DFT results

When a Ti atom (bonded to 1 C at 2.08 Å, 4 Al at 2.77 to 2.92 Å and 4 Ti at 2.88 to 2.98 Å; 3.3 Å from the defect's centre; 4.1 Å into the electrode from the electrode's outer plane) at Cl on C's site (0.8 Å into the electrode from the electrode's outer plane) in a stack of monoclinic HfO2(001) sandwiched between Ti3AlC(001) electrodes is calculated with LAK ΔSCF on r2SCAN geometries (remark: atoms' shifts narrowly missed their lab check; one small model of the interface; includes a wider rearrangement of the stack; the stack's own moments are left out), the Ti 2p core-level shift relative to the same atom in the defect-free structure is -0.19 eV. We ran r2SCAN ΔSCF on a Ti atom (bonded to 5 N at 2.02 to 2.17 Å and 1 O at 2.18 Å; bonded to the added O; 4.2 Å into the electrode from the electrode's outer plane) at O on N's site (4.2 Å into the electrode from the electrode's outer plane) in a stack of monoclinic HfO2(010) between TiN(001) electrodes (remark: atoms' shifts narrowly missed their lab check; one small model of the interface; the stack has a lower, rebuilt form) and found that its Ti 2p core-level shift relative to the same atom in the defect-free structure is -0.02 eV.